{"formula": "calcium tin cadmium selenide CaSnCd2Se4", "sg": "C2/m", "case": "at 12 GPa", "xc": "DFT-PBE", "a-axis lattice constant [Å]": 12.79, "lattice constant b [Å]": 3.996, "c-axis length [Å]": 6.938, "density [g/cm^3]": 6.658, "mean nearest-neighbour (NN) spacing [Å]": 2.772, "average nearest-neighbor distance at the 6-coordinate Ca site [Å]": 2.823}
{"formula": "zirconium molybdenum nitride ZrMoN2", "sg": "P-6m2", "case": "at 7.5 GPa", "xc": "DFT-PBEsol", "a-axis lattice constant [Å]": 2.957, "c-axis length [Å]": 5.531, "density [g/cm^3]": 8.534, "mean nearest-neighbour (NN) spacing [Å]": 2.163}